r2SCAN gives HfPd2Au6 [C2/m] a 450 nm reflectance of 54 %, a 550 nm reflectance of 54 %, a 633 nm reflectance of 54 % and a 650 nm reflectance of 55 %. r2SCAN predicts that Sc2W4Si5 [Ibam] has a 450 nm reflectance of 48 %, a 550 nm reflectance of 50 %, a 633 nm reflectance of 50 % and a 650 nm reflectance of 49 %. r2SCAN gives La2Rh4CuSb3 [P-4m2] a 450 nm reflectance of 47 %, a 550 nm reflectance of 48 %, a 633 nm reflectance of 49 % and a 650 nm reflectance of 50 %. r2SCAN predicts that WPdPt [Imm2] has a 450 nm reflectance of 58 %, a 550 nm reflectance of 56 %, a 633 nm reflectance of 57 % and a 650 nm reflectance of 57 %. r2SCAN gives Ta2Pd9Ga [P4/mmm] a 450 nm reflectance of 60 %, a 550 nm reflectance of 63 %, a 633 nm reflectance of 61 % and a 650 nm reflectance of 61 %. r2SCAN gives Ru2GaGe [Fm-3m] a 450 nm reflectance of 51 %, a 550 nm reflectance of 41 %, a 633 nm reflectance of 32 % and a 650 nm reflectance of 30 %. r2SCAN gives ScZrZn [Cmcm] a 450 nm reflectance of 52 %, a 550 nm reflectance of 56 %, a 633 nm reflectance of 61 % and a 650 nm reflectance of 63 %. r2SCAN gives V3Cr2Ga [P4/mmm] a 450 nm reflectance of 57 %, a 550 nm reflectance of 56 %, a 633 nm reflectance of 52 % and a 650 nm reflectance of 52 %. r2SCAN gives Zn2Sb [C2/m] a 450 nm reflectance of 69 %, a 550 nm reflectance of 69 %, a 633 nm reflectance of 70 % and a 650 nm reflectance of 69 %. r2SCAN gives Th2CH2 [P-3m1] a 450 nm reflectance of 29 %, a 550 nm reflectance of 35 %, a 633 nm reflectance of 45 % and a 650 nm reflectance of 47 %. r2SCAN predicts that Y2ScCu [P4mm] has a 450 nm reflectance of 48 %, a 550 nm reflectance of 52 %, a 633 nm reflectance of 53 % and a 650 nm reflectance of 54 %. r2SCAN predicts that ScZrPt2Sn2 [R3m] has a 450 nm reflectance of 53 %, a 550 nm reflectance of 47 %, a 633 nm reflectance of 39 % and a 650 nm reflectance of 37 %.